the reaction Al(CH3CH(CH2)CH3)F2* → Al(CH3CH(CH2)CH3)F* + F* on Al/Ru-terminated RuAl(110)
functional: r2SCAN+rVV10//rev-vdW-DF2
remark: the same calculation in rev-vdW-DF2 missed its lab check; the slab's lower magnetic state isn't used; the top lies below the separated reactants or products
energy barrier for the surface reaction from the adsorbed initial state: 0.37 eV
transition-state energy relative to the gas-phase reactant: -1.84 eV